DFT results

Compound	Space group	Case	Method	Remark	Result
orthorhombic SnPbS2	Amm2	2D slab, 3 layers	r2SCAN+rVV10	-	mean NN distance 2.615 Å; thickness t measured between outermost atomic centres 14.58 Å; average interlayer spacing 5.849 Å
monoclinic SnSiS2Te2	Pm	2D slab, 3 layers	PBE+D3(BJ)	-	mean NN distance 2.514 Å; thickness t measured between outermost atomic centres 15.83 Å; average interlayer spacing 6.290 Å
NbSnPtS6	Cm	sheet, 1 layer	PBE+D3(BJ)	-	mean NN distance 2.430 Å; thickness t measured between outermost atomic centres 3.100 Å; cell parameter a 3.501 Å; cell parameter along the b axis 18.07 Å
hcp Au (0001)	-	7.3 Å film	DFT (PBE)	-	mean NN distance 2.922 Å; film thickness (nucleus to nucleus) 4.935 Å; shortest interatomic distance d_min 2.922 Å
orthorhombic ordered Sc0.6Al0.4N (010)	Immm	4.4 Å film	DFT (PBEsol)	-	mean NN distance 2.076 Å; film thickness (nucleus to nucleus) 2.350 Å; shortest interatomic distance d_min 2.011 Å
orthorhombic Cs2S3 (100)	Cmc2_1	11.7 Å film	DFT (PBE)	-	mean NN distance 2.626 Å; film thickness (nucleus to nucleus) 10.96 Å; shortest interatomic distance d_min 2.078 Å
tetragonal TlKI2 (110)	P4/mmm	6.1 Å film	DFT (PBE)	-	mean NN distance 3.497 Å; film thickness (nucleus to nucleus) 3.059 Å; shortest interatomic distance d_min 3.448 Å
rhombohedral Ba2N (11-20)	R-3m	6.0 Å film	DFT (PBE)	-	mean NN distance 2.486 Å; film thickness (nucleus to nucleus) 4.238 Å; shortest interatomic distance d_min 2.407 Å
orthorhombic NbTa2Si6 (001)	C222	19.7 Å film	DFT (PBEsol)	-	mean NN distance 2.572 Å; film thickness (nucleus to nucleus) 17.67 Å; shortest interatomic distance d_min 2.526 Å
orthorhombic TiZrPb2O6 (010)	Amm2	16.1 Å film	DFT (PBE)	-	mean NN distance 2.031 Å; film thickness (nucleus to nucleus) 15.59 Å; shortest interatomic distance d_min 1.739 Å
trigonal In3PAs2 (11-20)	P3m1	6.4 Å film	DFT (PBEsol)	-	mean NN distance 2.578 Å; film thickness (nucleus to nucleus) 4.837 Å; shortest interatomic distance d_min 2.513 Å
hexagonal VPtSi (10-10)	P6_3/mmc	3.6 Å film	DFT (PBEsol)	-	mean NN distance 2.461 Å; film thickness (nucleus to nucleus) 2.406 Å; shortest interatomic distance d_min 2.365 Å
α-As	-	2D slab, 3 layers	PBE+D3(BJ)	-	mean NN distance 2.518 Å; thickness t measured between outermost atomic centres 8.304 Å; average interlayer spacing 3.486 Å
SrF2	-	(110) thin film, about 8 Å thick, with Ca for the outermost Sr	DFT (PBEsol)	-	mean NN distance 2.317 Å; thickness t measured between outermost atomic centres 5.881 Å; substituent–host nearest-neighbor distance in the film 2.224 Å
rhombohedral ZnSiBi2 (11-20)	R3m	4.5 Å film	DFT (PBE)	-	mean NN distance 2.640 Å; film thickness (nucleus to nucleus) 3.367 Å; shortest interatomic distance d_min 2.603 Å
monoclinic Al2Si2O7 (001)	C2/c	13.2 Å film	DFT (PBEsol)	-	mean NN distance 1.646 Å; film thickness (nucleus to nucleus) 11.62 Å; shortest interatomic distance d_min 1.597 Å
Mg2Li3	-	(110) thin film, about 9 Å thick, with Cd for the outermost Li	DFT (PBE)	-	mean NN distance 2.966 Å; thickness t measured between outermost atomic centres 8.293 Å; substituent–host nearest-neighbor distance in the film 2.977 Å
trigonal ordered Mg0.5Zn0.5O (11-20)	P3m1	6.5 Å film	DFT (PBEsol)	-	mean NN distance 1.904 Å; film thickness (nucleus to nucleus) 4.903 Å; shortest interatomic distance d_min 1.862 Å
orthorhombic ordered Si0.5Ge0.5O2 (100)	Cmmm	12.3 Å film	DFT (PBE)	-	mean NN distance 1.783 Å; film thickness (nucleus to nucleus) 11.86 Å; shortest interatomic distance d_min 1.699 Å
monoclinic GeSi2N4 (010)	P2_1/m	6.0 Å film	DFT (PBE)	-	mean NN distance 1.698 Å; film thickness (nucleus to nucleus) 4.970 Å; shortest interatomic distance d_min 1.616 Å
hcp Fe (10-11)	P6_3/mmc	5.6 Å film	DFT (PBE)	doubtful	mean NN distance 2.334 Å; film thickness (nucleus to nucleus) 3.902 Å; shortest interatomic distance d_min 2.308 Å
orthorhombic ZrPbS3 (010)	Pnma	3.7 Å film	DFT-LDA	-	mean NN distance 2.445 Å; film thickness (nucleus to nucleus) 2.919 Å; shortest interatomic distance d_min 2.360 Å
hexagonal CsMgCl3	P63/mmc	(11-20) surface, 7.4 Å film	DFT (PBE)	-	mean NN distance 2.694 Å; film thickness (nucleus to nucleus) 6.747 Å; shortest interatomic distance d_min 2.445 Å
rhombohedral PtMgO2 (11-20)	R-3m	4.5 Å film	DFT (PBE)	-	mean NN distance 1.952 Å; film thickness (nucleus to nucleus) 3.132 Å; shortest interatomic distance d_min 1.923 Å